Formula & Space group & Case & Functional & Remark & γ$_{surf}$ [J/m²] \\
\hline
orthorhombic YbAuIn$_2$ (001) & Cmcm & film 3.8 angstroms in thickness & HSE & doubtful: it includes the strain energy of another functional's geometry & 0.93 \\
rhombohedral Ag$_2$GaAl$_4$ (11$\bar{2}$0) & R$\bar{3}$m & film 7.5 angstroms in thickness & r2SCAN+D3(BJ) & doubtful: it includes the strain energy of another functional's geometry & 1.11 \\
Sc3NiAl3Si2 & P-62m & (10-10) surface, 11.3 Å film & DFT-LDA & doubtful: it includes the strain energy of another functional's geometry & 1.65 \\
orthorhombic Ba$_2$SrAg (100) & Pnma & film 12.7 angstroms in thickness & r2SCAN+SOC & doubtful: it includes the strain energy of another functional's geometry & 0.46 \\
orthorhombic Ca$_3$PbH$_2$ (110) & Cmcm & film 6.9 angstroms in thickness & BEEF-vdW & doubtful: it includes the strain energy of another functional's geometry & 0.79 \\
monoclinic La$_2$NiAu$_2$ (010) & C2/m & film 4.0 angstroms in thickness & r²SCAN & - & 1.05 \\
monoclinic RuRh$_2$Pt$_6$ (010) & C2/m & film 5.8 angstroms in thickness & MACE-MPA-0 (machine-learned potential) & - & 2.11 \\
tetragonal Mg$_3$TiNi$_4$ (110) & P4/mmm & film 8.4 angstroms in thickness & r²SCAN & - & 1.47 \\